DFT results

[r2SCAN] NbHfCN in P4/mmm: E_f = -1.2 eV atom⁻¹
[r2SCAN+U] Mn7Ba3O10 in Pmmm: cell volume per atom = 14 Å^3/atom
[r2SCAN] CdAu2Pd3 in C2/m: net magnetic moment μ = 0.0 μB per atom
[Boltzmann equation in PET-MAD, on a structure that the potential relaxed and DFT didn't] PtLaSbO6 in P312, temperature: 300: off-diagonal fraction κ_OD/κ_L at 300 K (phonon Boltzmann transport, MLFF) = 2.50 %, MLIP-BTE ratio of four-phonon to total scattering for heat-conducting modes at T = 300 K = 5.5 %, phonon MFP at 50% of cumulative κ_L at 300 K from the Boltzmann transport equation with an MLIP = 25.3 nm, a-axis lattice thermal conductivity at 300 K (BTE, machine-learned potential) = 7.83 W m-1 K-1, κ_L along b at 300 K (BTE, MLIP) = 7.83 W m-1 K-1, κ_ph ∥ c (300 K, BTE, ML potential) = 4.80 W m-1 K-1